When SiC: 4H-SiC with 3 C and 1 O added, and 2 Si removed, structure 603d1a is calculated with PBEsol, the energy from the start is -1.37 eV.